DFT results

crystal & case & method & remark & change in adsorption energy from the clean surface (positive if weaker) [eV] \\
\hline
BCl$_{2}$ adsorbed on Mo(110) with an B precoverage of 23.2 nm⁻² & 1.12 nm² of surface per periodic cell & RPBE//rev-vdW-DF2 & the same calculation in rev-vdW-DF2 missed its lab check on clean surfaces; an adsorbed state may be short-lived & 0.40 \\
IrF$_{6}$ adsorbed on Ir(111) with an Zn precoverage of 15.5 nm⁻² & 1.03 nm² of surface per periodic cell & r2SCAN+rVV10//rev-vdW-DF2 & the same calculation in rev-vdW-DF2 missed its lab check on clean surfaces; it binds differently on the clean surface & -1.52 \\
Ru(CO)$_{4}$ adsorbed on Ru(0001) with an O precoverage of 7.9 nm⁻² & 1.02 nm² of surface per periodic cell & RPBE//rev-vdW-DF2 & the same calculation in rev-vdW-DF2 missed its lab check on clean surfaces; an adsorbed state may be short-lived; it may split as it lands & 1.23 \\
Ni(CH2CHCH2)Cp adsorbed on Al/Ni-terminated NiAl(110) precovered with 12.8 Al per nm² & 0.94 nm² of surface per periodic cell & RPBE//rev-vdW-DF2 & the same calculation in rev-vdW-DF2 missed its lab check on clean surfaces; it binds differently on the clean surface & -0.15 \\
Cu(dmap)2 adsorbed on Al-terminated θ-CuAl2(001) precovered with 21.9 Cu per nm² & 1.83 nm² cell, dmap: 1-dimethylamino-2-propoxide & r2SCAN+rVV10//rev-vdW-DF2 & the same calculation in rev-vdW-DF2 missed its lab check on clean surfaces; the surface itself rearranges; a bond is so stretched that an adsorbate may be little more than its pieces; the layer has a lower arrangement that the search missed; the layer is metastable; it binds differently on the clean surface & -0.17 \\
NH$_{2}$ on Cp-precovered Rh(111) (1.9 Cp/nm²) & 1.57 nm² of surface per periodic cell & r2SCAN+rVV10//rev-vdW-DF2 & the same calculation in rev-vdW-DF2 missed its lab check on clean surfaces; the slab's lower magnetic state isn't used; the clean surface's cell may differ in width & 0.17 \\
TiBr$_{4}$ adsorbate on the Si termination of TiSi$_{2}$(111) (C54 structure) with an existing bromine adlayer of 8.8 atoms nm⁻² & 1.36 nm² of surface per periodic cell & r2SCAN+rVV10//rev-vdW-DF2 & the same calculation in rev-vdW-DF2 missed its lab check on clean surfaces; the surface itself rearranges; it may split as it lands; an adsorbed state may be short-lived; the layer has a lower arrangement that the search missed; the search may have missed a lower arrangement of the layer; may include a further rebuilding of the surface; the layer is metastable; it binds differently on the clean surface & 0.48 \\